Calculated properties

Q: What does DFT-HSE06 give for Pt<sub>Ga</sub> in As1 Ga1 (charge +1, spin 1, about Cs symmetry, nucleus: Pt with 4 As at 2.42 to 2.44 Å, part of the defect and with the most spin) (remark: transition-metal guests' couplings missed their lab check; the ground state is unsure; sensitive to the k-mesh; much of the isotropic part may be the PAW potential's error; the orbital term is left out, and may be large)?
A: The principal ¹⁹⁵Pt hyperfine value (smallest in size) is -342 MHz, the principal ¹⁹⁵Pt hyperfine value (middle in size) is -426 MHz, the principal ¹⁹⁵Pt hyperfine value (largest in size) is -685 MHz and the core-polarization part of the isotropic ¹⁹⁵Pt hyperfine coupling is -389 MHz.

Q: What does DFT-HSE06 give for Pt on Ga's site in zinc-blende GaP (F-43m) (charge -2, spin 1/2, about Cs symmetry, nucleus: Pt with 4 P at 2.32 to 2.33 Å, part of the defect and with the most spin) (remark: transition-metal guests' couplings missed their lab check; much of the isotropic part may be the PAW potential's error; the orbital term is left out, and may be large)?
A: The principal ¹⁹⁵Pt hyperfine value (smallest in size) is 325 MHz, the principal ¹⁹⁵Pt hyperfine value (middle in size) is -436 MHz, the principal ¹⁹⁵Pt hyperfine value (largest in size) is -535 MHz and the core-polarization part of the isotropic ¹⁹⁵Pt hyperfine coupling is -567 MHz.

Q: What does DFT-HSE06 give for Pt<sub>Ti</sub> in tetragonal SrTiO<sub>3</sub> (charge -1, spin 1/2, about C1 symmetry, nucleus: Pt with 6 O at 2.00 to 2.17 Å, part of the defect and with the most spin) (remark: transition-metal guests' couplings missed their lab check; much of the isotropic part may be the PAW potential's error; some of the distortion may be the host's own; the orbital term is left out, and may be large)?
A: The principal ¹⁹⁵Pt hyperfine value (smallest in size) is 338 MHz, the principal ¹⁹⁵Pt hyperfine value (middle in size) is -404 MHz, the principal ¹⁹⁵Pt hyperfine value (largest in size) is -423 MHz and the core-polarization part of the isotropic ¹⁹⁵Pt hyperfine coupling is -1286 MHz.